Computed values

When a vacant N site adjacent to a substitutional Mg impurity at the B site in h-boron nitride (at the measured lattice, charge -1, spin 1/2, about Cs symmetry, nucleus: B with 3 N at 1.43 Å, 2.42 Å from the atom with the most spin) is calculated with r²SCAN on HSE06 geometries, the quadrupole coupling eQVzz/h of ¹¹B is 3.64 MHz and the net spin on the atom (in its Voronoi cell) is 0.044 electrons.